PBE+D4 run on B4SbP3 [P-43m, no. 215] finished: average volume per atom = 12.8 Å³/atom
DFT-PBEsol run on Ni2MnGa, (100)-oriented film, t_film ≈ 8 Å, surface ∥ parent {110}_tet, W replacing the outermost Mn finished: electronic density of states near the Fermi level (within about 0.2 eV) = 0.912 states/eV per atom, DOS spin polarization near EF = 5.77 %, highest spin moment of any atom = 3.008 μ_B